DFT results

DFT-r2SCAN predicts that trigonal K₃PaNb₂O₉ (space group P-3m1, no. 164) has an electron effective mass for density of states calculations of 2.7 m₀, an effective density of states in the conduction band at 300 K of 1.1e+20 per cm³, a spacing of the two lowest CBs of 0.00 eV, a hole effective mass of 2.1 m₀, a m*_DOS,h of 8.4 m₀ and a Nv at 300 K of 6.1e+20 per cm³.
DFT-r2SCAN predicts that cubic Ca₃LaP₃ (space group P2₁3, no. 198) has an electron effective mass for density of states calculations of 4.7 m₀, an effective density of states in the conduction band at 300 K of 2.6e+20 per cm³, a spacing of the two lowest CBs of 0.00 eV, a hole effective mass of 0.51 m₀, a m*_DOS,h of 0.99 m₀ and a Nv at 300 K of 2.5e+19 per cm³.
DFT-r2SCAN gives rhombohedral RbK₂Al₃F₁₂ (space group R-3m, no. 166) an electron effective mass for density of states calculations of 0.57 m₀, an effective density of states in the conduction band at 300 K of 1.1e+19 per cm³, a spacing of the two lowest CBs of 2.54 eV, a hole effective mass of 12 m₀, a m*_DOS,h of 19 m₀ and a Nv at 300 K of 2.1e+21 per cm³.
r2SCAN+U+rVV10 gives orthorhombic K₂MoOCl₅ (space group Pnma, no. 62) an electron effective mass for density of states calculations of 15 m₀, an effective density of states in the conduction band at 300 K of 1.5e+21 per cm³, a gap to the next-higher conduction band in the same spin channel of 0.00 eV, a hole effective mass of 31 m₀, a m*_DOS,h of 15 m₀ and a Nv at 300 K of 1.5e+21 per cm³.